r2SCAN meta-GGA gives Ga at the Ti position in anatase TiO₂ [I4₁/amd] (remark: this charge state isn't settled) a Ga–O nearest-neighbour bond length for charge +3 of 1.83 Å, an off-centre displacement of the Ga atom at charge +3 of 0.26 Å, a Ga–O nearest-neighbour bond length for charge +2 of 1.80 Å, an off-centre displacement of the Ga atom at charge +2 of 0.55 Å, a Ga–O nearest-neighbour bond length for charge -1 of 1.94 Å and an off-centre displacement of the Ga atom at charge -1 of 0.00 Å.

r2SCAN meta-GGA predicts that Ga at the In position in bixbyite In₂O₃ (8a site, CN = 6 (O), d_avg = 2.18 Å) (remark: this charge state isn't settled) has a Ga–O nearest-neighbour bond length for charge +2 of 1.90 Å, an off-centre displacement of the Ga atom at charge +2 of 0.28 Å, a Ga–O nearest-neighbour bond length for charge +1 of 2.00 Å and an off-centre displacement of the Ga atom at charge +1 of 0.09 Å.

HSE06 hybrid DFT gives Ga on Zr's site in ZrO2 [P42/nmc] a Ga–O nearest-neighbour bond length for charge +1 of 1.86 Å, an off-centre displacement of the Ga atom at charge +1 of 0.45 Å, a Ga–O nearest-neighbour bond length for charge -1 of 1.90 Å, an off-centre displacement of the Ga atom at charge -1 of 0.00 Å, a Ga–O nearest-neighbour bond length for charge -3 of 2.38 Å and an off-centre displacement of the Ga atom at charge -3 of 0.00 Å.

HSE06 hybrid DFT gives Ga on Sn's site in α-SnO [P4/nmm] a Ga–O nearest-neighbour bond length for charge -1 of 2.21 Å and an off-centre displacement of the Ga atom at charge -1 of 0.02 Å.

DD-RSH-CAM gives Ga at the Sc position in bixbyite Sc₂O₃ (8a site, CN = 6 (O), d_avg = 2.12 Å) (remark: this charge state isn't settled) a Ga–O nearest-neighbour bond length for charge +2 of 1.86 Å, an off-centre displacement of the Ga atom at charge +2 of 0.31 Å, a Ga–O nearest-neighbour bond length for charge +1 of 1.95 Å, an off-centre displacement of the Ga atom at charge +1 of 0.12 Å, a Ga–O nearest-neighbour bond length for charge 0 of 2.03 Å and an off-centre displacement of the Ga atom at charge 0 of 0.00 Å.

HSE06 hybrid DFT gives Ga on Y's site in cubic Y2O3 [Ia-3] (on the 8a site with 6 O neighbours at a mean 2.28 Å) (remark: this charge state isn't settled) a Ga–O nearest-neighbour bond length for charge 0 of 2.10 Å, an off-centre displacement of the Ga atom at charge 0 of 0.01 Å, a Ga–O nearest-neighbour bond length for charge -2 of 2.54 Å and an off-centre displacement of the Ga atom at charge -2 of 0.01 Å.

HSE06 hybrid DFT predicts that Ga at the Zn position in inverse spinel Zn₂SnO₄ [P4₁22] (4a site, CN = 6 (O), d_avg = 2.13 Å) has a Ga–O nearest-neighbour bond length for charge +1 of 1.96 Å and an off-centre displacement of the Ga atom at charge +1 of 0.04 Å.

HSE06 hybrid DFT predicts that Ga at the Ti position in cubic SrTiO₃ [Pm-3m] (remark: this charge state isn't settled) has a Ga–O nearest-neighbour bond length for charge +1 of 1.84 Å, an off-centre displacement of the Ga atom at charge +1 of 0.28 Å, a Ga–O nearest-neighbour bond length for charge -1 of 1.98 Å and an off-centre displacement of the Ga atom at charge -1 of 0.00 Å.

HSE06 hybrid DFT predicts that Ga at the Zr position in triclinic ordered Hf₀.₅Zr₀.₅O₂ [P-1] (ordered phase of the alloy) has a Ga–O nearest-neighbour bond length for charge +1 of 1.92 Å, an off-centre displacement of the Ga atom at charge +1 of 0.20 Å, a Ga–O nearest-neighbour bond length for charge -1 of 1.93 Å, an off-centre displacement of the Ga atom at charge -1 of 0.17 Å, a Ga–O nearest-neighbour bond length for charge -3 of 2.09 Å and an off-centre displacement of the Ga atom at charge -3 of 0.16 Å.

DD-RSH-CAM gives Ga at the Dy position in cubic Dy₂O₃ [Ia-3] (8a site, CN = 6 (O), d_avg = 2.28 Å) a Ga–O nearest-neighbour bond length for charge +2 of 1.88 Å, an off-centre displacement of the Ga atom at charge +2 of 0.38 Å, a Ga–O nearest-neighbour bond length for charge 0 of 2.06 Å and an off-centre displacement of the Ga atom at charge 0 of 0.01 Å.

r2SCAN meta-GGA gives Ga at the Nb position in ferroelectric LiNbO₃ a Ga–O nearest-neighbour bond length for charge +4 of 1.76 Å, an off-centre displacement of the Ga atom at charge +4 of 1.18 Å, a Ga–O nearest-neighbour bond length for charge +3 of 1.78 Å, an off-centre displacement of the Ga atom at charge +3 of 0.93 Å, a Ga–O nearest-neighbour bond length for charge +2 of 1.81 Å and an off-centre displacement of the Ga atom at charge +2 of 0.66 Å.

r2SCAN meta-GGA gives Ga at the Ce position in ceria (CeO₂) [Fm-3m] a Ga–O nearest-neighbour bond length for charge -1 of 1.96 Å and an off-centre displacement of the Ga atom at charge -1 of 0.01 Å.